According to HSE06, Sc₃CoGaAl₂SnGe [Ima2, #46] has a ΔEf of -0.65 eV/atom.

At the PET-OMat-S (machine-learned potential) level, Mo₂Ru₃Ni₃ [P-6m2, #187] shows a ΔEf of -0.03 eV/atom.

At the WC level, KNp₂Te₆ [Immm, #71] (remark: doubtful: the k-mesh, or the interpolation on it, may be too coarse) shows a highest spin moment of any atom of 3.329 Bohr magnetons.

According to LDA (VWN), VSn₄S₆Se₄ [P3m1, #156] has a net spin moment of 0.07 μ_B/atom.